Computed values

NaSbSe2 in R-3m
functional: r²SCAN, of the electrons alone, at long wavelengths
birefringence: 1.100
refractive index: 3.261

Bi2CdMnO6 in #146
functional: r²SCAN+U
bulk modulus: 109 GPa

CoNiPt in #44, (110) face
functional: r²SCAN
surface energy: 1.9 J/m²

Cr3TcBe in #160
functional: r²SCAN
net magnetic moment: 0.0 μB per atom